Simulation summary

- TiGe2O6 (space group C2/c, #15), (110)-oriented surface: r2SCAN specific surface energy 0.64 J/m²